Calculated properties

Cs₂In₂As₂O(010) surface (No. 12), 10.8 Å slab by DFT (PBEsol) => EA 3.1 eV
alpha-boron, Ni_{B} (7-fold site), 1-in-48 replacement by HSE06 hybrid DFT => calculated largest spacing between adjacent energy levels near the Fermi level 0.814 eV, calculated energy gap between occupied and unoccupied states 0.000 eV; vs experiment: undoped B (β, R-3m): band gap 1.5 eV (300 K)
Mn₂Fe₂Ni₃ (No. 44) by r2SCAN meta-GGA (remark: doubtful) => volume per atom 12 Å³/atom
Ta₃NbNi₄ (No. 107) by DFT (PBEsol) => polycrystalline longitudinal sound velocity 5.120 km/s, shear sound speed (polycrystalline) 2.543 km/s, Debye temperature (elastic) 351.8 K
Sc₆HfZrO₁₂ (No. 6) by r2SCAN meta-GGA => calculated band gap 0.0 eV
NbWB (Cmcm), (100) surface, 6.5 Å film by DFT (PBEsol) => density of states within about 0.2 eV of the Fermi energy 0.707 states/eV per atom
AgCoCl₃, 2D slab by r²SCAN+rVV10 => calculated largest spacing between adjacent energy levels near the Fermi level 1.417 eV, calculated energy gap between occupied and unoccupied states 1.417 eV
lead selenide (PbSe) (No. 194), (11-20) facet, 6.3 Å slab by BLYP => workfunction 4.2 eV
Si₄CSnGe₂ (No. 8) by MACE-MPA-0 (machine-learned potential) => shear sound speed (polycrystalline) 2.833 km/s, Debye temperature (elastic) 348.1 K
TaRuGe(11-20) surface (No. 187), 4.3 Å slab by PBEsol+DMFT => calculated band gap 0.0 eV
Hf5Pt3 (P63/mcm), neutral Hf-on-Pt antisite, 32-atom cell by DFT (PBEsol) => density of states within about 0.4 eV of the Fermi energy 0.890 states/eV per atom
SrPdAuSi₂ (No. 119) by HSE06 hybrid DFT => density of states within about 0.2 eV of the Fermi energy 0.356 states/eV per atom